formula, space group, system, method, result
m-HfO2, -, "Os_Hf, charge -1, spin 1/2, about C1 symmetry, nucleus: O with 3 Hf at 2.12 to 2.26 Å and 1 Os at 2.18 Å, 2.18 Å from the atom with the most spin", PBEsol on HSE06 geometries, isotropic ¹⁷O hyperfine coupling a -8.81 MHz; axial ¹⁷O hyperfine coupling b (A∥ = a + 2b) -3.84 MHz; quadrupole coupling eQVzz/h of ¹⁷O -2.64 MHz; net spin on the atom (in its Voronoi cell) 0.024 electrons
monoclinic ZrO2, P21/c, "Cr on Zr's site, charge 0, spin 1, about C1 symmetry, nucleus: O with 1 Cr at 1.88 Å and 2 Zr at 2.08 Å, 1.88 Å from the atom with the most spin", HSE06, isotropic ¹⁷O hyperfine coupling a 1.26 MHz; axial ¹⁷O hyperfine coupling b (A∥ = a + 2b) 4.08 MHz; quadrupole coupling eQVzz/h of ¹⁷O -3.50 MHz; field-gradient asymmetry η 0.48; net spin on the atom (in its Voronoi cell) 0.017 electrons; net p spin on the atom (in its PAW sphere) 0.001 electrons